First-principles data

We ran DFT-r2SCAN on a Zn atom (bonded to 4 O; to 3 O without the defect; 3.29 Å from the defect) at an O vacancy (charge +2; the missing O was bonded to 1 In and 2 Ga; nearest metals In at 2.5 Å, Ga at 2.6 Å, Ga at 2.8 Å, Zn at 3.3 Å and Zn at 3.3 Å) in a-InGaZnO₄ (low density, 4.75 g/cc) (remark: such values missed their lab check; a learned potential made the glass) and found that its ⁶⁷Zn NQCC (C_Q) is 42.9 MHz and its quadrupole asymmetry parameter η is 0.07.